- NaPrP2S6 [P21/c]: r²SCAN E_form -1.11 eV atom⁻¹
- Bi6CdTe4 [P3m1]: r2SCAN+rVV10 E_form -0.19 eV atom⁻¹
- Sc2TcCo [Fm-3m]: r2SCAN+rVV10 E_form -0.14 eV atom⁻¹
- SrNi12B6 [R-3m]: r²SCAN E_form -0.35 eV atom⁻¹
- BeSiP2 [Pna21]: r²SCAN E_form -0.44 eV atom⁻¹
- Sc3NbBe4Si4 [P-3m1]: r²SCAN E_form -0.59 eV atom⁻¹
- ZnAu2O2 [I4/mmm]: r²SCAN E_form -0.52 eV atom⁻¹
- LiZnSn [F-43m]: r2SCAN+rVV10 E_form -0.22 eV atom⁻¹